Simulation summary

formula & case & method & remark & result \\
\hline
bare tetragonal SrTiO3(001), TiO2-ended & ordered monolayer of the thiol C12H26S (R-SH → RS* + H*, R = dodecyl, H* on a surface anion) & rev-vdW-DF2 & this kind of calculation missed its lab check; at one density or more, protons moved, so the layer isn't quite the equation's product & grafting density that minimizes the energy per molecule (candidates 3.3 and 4.95) 4.95 molecules/nm² \\
clean Ir(111) & ordered monolayer of the phosphonic acid C18H39O3P (R-PO(OH)2 → RPO3* + H2, R = octadecyl) & BEEF-vdW on rev-vdW-DF2 geometries & this kind of calculation missed its lab check & packing density with the lowest energy per molecule among 3.93, 4.49 and 5.24 3.93 molecules/nm² \\